First-principles data

At the r2SCAN meta-GGA level, substitutional silver on the zirconium site in rhombohedral Pb2ZrTiO6 (PZT 50/50) (R3m) shows a Bader charge of the Ag atom in charge state +4 of 1.22 e, a Bader charge of the Ag atom in charge state +3 of 1.20 e, a Bader charge of the Ag atom in charge state 0 of 1.35 e, a Bader charge of the Ag atom in charge state -2 of 1.00 e and a Bader charge of the Ag atom in charge state -3 of 0.65 e.
At the r2SCAN+rVV10 level, the silver interstitial in 2H-molybdenum ditelluride (P6_3/mmc) shows a Bader charge of the Ag atom in charge state +1 of 0.22 e and a Bader charge of the Ag atom in charge state 0 of 0.13 e.
At the r2SCAN meta-GGA level, the silver interstitial in rutile magnesium fluoride (P4_2/mnm) (remark: the guest may have taken a host atom's site) shows a Bader charge of the Ag atom in charge state +2 of 1.26 e, a Bader charge of the Ag atom in charge state +1 of 0.74 e and a Bader charge of the Ag atom in charge state -1 of -0.65 e.